First-principles data

| Formula | Space group | Functional | Remark | Formation energy [eV per atom] |
|---|---|---|---|---|
| BiSb3Se2Te4 | Pm, no. 6 | PBEsol+D3 | doubtful: it includes the strain energy of another functional's geometry | -0.23 |